With rVV10, we obtain for monoclinic Se4Sn2Te2Ti in C2/m (at 6 gigapascals) a longest distance from Te to its first shell of neighbours of 2.932 Å and a change in volume of -13.96 %.